At the r2SCAN+rVV10 level, CdGeO2 [P4mm] (at 1 GPa) shows an a of 3.678 angstrom, a c-axis lattice parameter of 3.981 angstrom, a crystal density of 6.694 g/cm3, a ⟨dNN⟩ of 2.066 angstrom and a mean distance d_avg of the 4 nearest atoms from the Ge site of 2.002 angstrom.